- 4H-silicon carbide [P6_3mc], erbium on the carbon site, 4H structure, Er displaced from the quasi-cubic C site on relaxation, defect charge +2, 1 unpaired spin, no electron-phonon scattering, orientational average: r2SCAN + T-matrix and Boltzmann transport (remark: this method missed its lab check on dopants that give free carriers; the defect's scattering is probably a little low; leaves out scattering by the defect's spin or reorientation) number density of defects degrading the 300 K lattice thermal conductivity by 10% 6.9e+17 per cm³, number density of defects degrading the 300 K lattice thermal conductivity by 50% 1.4e+19 per cm³